Calculated properties

According to HSE06 on r2SCAN geometries, an O atom (bonded to 3 Ga; 2.75 Å from the defect) at an O vacancy (charge +2; the missing O was bonded to 1 In, 2 Ga and 1 Zn; nearest metals Ga at 2.1 Å, Ga at 2.2 Å, In at 2.7 Å, Ga at 3.0 Å and Zn at 3.1 Å) in amorphous In-Ga-Zn oxide (In:Ga:Zn = 2:1:1) (remark: such values missed their lab check; a learned potential made the glass; includes a lasting rearrangement of the glass) has a quadrupole coupling C_Q of ¹⁷O of 5.44 MHz.